tetragonal Rb2Ba6Sb5HO (I4/mcm), temp. 300 K
functional: r2SCAN+rVV10
frequency below which heat is carried (50%): 30 cm-1
frequency below which heat is carried (90%): 77 cm-1

lambda-MnO2, temp. 600 K
functional: r2SCAN+U
frequency below which heat is carried (50%): 100 cm-1
frequency below which heat is carried (90%): 274 cm-1

monoclinic KLa2NbO6 (C2/m), temp. 600 K
functional: DFT-r2SCAN
frequency below which heat is carried (50%): 53 cm-1
frequency below which heat is carried (90%): 221 cm-1

PrInO3 perovskite, temp. 600 K
functional: DFT-r2SCAN
frequency below which heat is carried (50%): 56 cm-1
frequency below which heat is carried (90%): 301 cm-1

orthorhombic ZnGaCrO4 (Imma), temp. 300 K
functional: r2SCAN+U
frequency below which heat is carried (50%): 69 cm-1
frequency below which heat is carried (90%): 172 cm-1

Pb3O4 (P42/mbc), at 300 K
functional: DFT-r2SCAN
frequency below which heat is carried (50%): 28 cm-1
frequency below which heat is carried (90%): 204 cm-1

orthorhombic Ca2MnAs2 (Ibam), temp. 300 K
functional: DFT-r2SCAN
frequency below which heat is carried (50%): 46 cm-1
frequency below which heat is carried (90%): 132 cm-1

tetragonal K2SrP4O12 (I-4), temp. 300 K
functional: DFT-r2SCAN
frequency below which heat is carried (50%): 44 cm-1
frequency below which heat is carried (90%): 177 cm-1

rhombohedral InCr2VO6 (R3), temp. 600 K
functional: r2SCAN+U
frequency below which heat is carried (50%): 73 cm-1
frequency below which heat is carried (90%): 217 cm-1

orthorhombic CoPt3O6 (Cmmm), temp. 300 K
functional: r2SCAN+U
frequency below which heat is carried (50%): 75 cm-1
frequency below which heat is carried (90%): 185 cm-1

tetragonal SrRuO4 (I41/a), temp. 300 K
functional: DFT-r2SCAN
frequency below which heat is carried (50%): 54 cm-1
frequency below which heat is carried (90%): 212 cm-1

rhombohedral Ba6AsP3 (R3), temp. 300 K
functional: r2SCAN+rVV10
frequency below which heat is carried (50%): 25 cm-1
frequency below which heat is carried (90%): 88 cm-1